Simulation summary

C (Fd3̄m), Ge_C at the 60° perfect dislocation, Burgers vector 1/2⟨110⟩, line along ⟨110⟩, glide plane (111), core structure: glide set, with a 5/7 ring and its core atoms paired along the line, one defect per 10.1 Å of line
functional: r²SCAN
nearest-neighbor distance of Ge in bulk, q = 0: 1.77 Å
Lowdin charge of Ge, bulk defect in charge state 0: 1.05 e
relaxation volume Ω_rel in the bulk for charge state 0: 11.0 Å3

germanium interstitial in amorphous Si₄O₅N₂, charge 0, mean over cells' lowest sites
functional: r²SCAN
remark: this method missed its lab check; a learned potential made the glass
d_min(Ge–X), X = any neighbouring atom: 1.88 Å